- surface reaction cyclo[CH2CH2CH2CH2CH2CH2](ads) → cyclo[CH2CH2CH2CH2CH2CH](ads) + H(ads) on Mo(321): harmonic transition-state theory on rev-vdW-DF2 (remark: this method missed its lab check on barriers) lg(k_fwd/s⁻¹) at 200 °C 8.2, lg(k_fwd/s⁻¹) at 300 °C 9.0, lg(k_fwd/s⁻¹) at 400 °C 9.6, log10 k_b (s⁻¹ per site, unit coverages) at 300 °C 1.4, log10 of the reactive sticking coefficient at 300 °C -0.8
- CCHCHC_ad → 2 CHC_ad on Ru(10-15): harmonic transition-state theory on optB88-vdW//rev-vdW-DF2 (remark: the same calculation in rev-vdW-DF2 missed its lab check on barriers) lg(k_fwd/s⁻¹) at 200 °C 5.0, lg(k_fwd/s⁻¹) at 300 °C 6.4, lg(k_fwd/s⁻¹) at 400 °C 7.5, log10 k_b (s⁻¹ per site, unit coverages) at 300 °C 0.2